Simulation summary

[r2SCAN+D3(BJ)] Ca3AlGa2Si2NbO14 (C2) (remark: doubtful: it includes the strain energy of another functional's geometry): E_mix (ref. Ca3Al3Si2NbO14 and Ca3Ga3Si2NbO14, both P321) = 0.359 meV/atom